Calculated properties

1. AsGa2In2P3 (Amm2, No. 38), neutral phosphorus-site vacancy (V_P) (site 2 of 2), 32-atom cell, from the pure elements: r2SCAN+D3(BJ)-ATM defect formation energy 2.7 eV
2. MgRuIrGe (F-43m), neutral Ir-on-Ru antisite, 32-atom cell: PBEsol+DMFT largest lasting moment of a d shell in the paramagnet 0.068 μB, largest instantaneous moment of a d shell 1.362 μB
3. AlB2-type scandium diboride, potassium-for-scandium substitution (K_Sc), 1 in 8: vdW-DF3-opt1 density of states within about 0.4 eV of the Fermi level 0.312 states/eV per atom
4. K7NbAs4 (potassium niobium arsenide) (Pmn2_1, No. 31), neutral potassium-site vacancy (V_K) (11-fold site), 24-atom cell, from the pure elements: r2SCAN+D3(BJ) (remark: doubtful: it includes the strain energy of another functional's geometry) defect formation energy 1.6 eV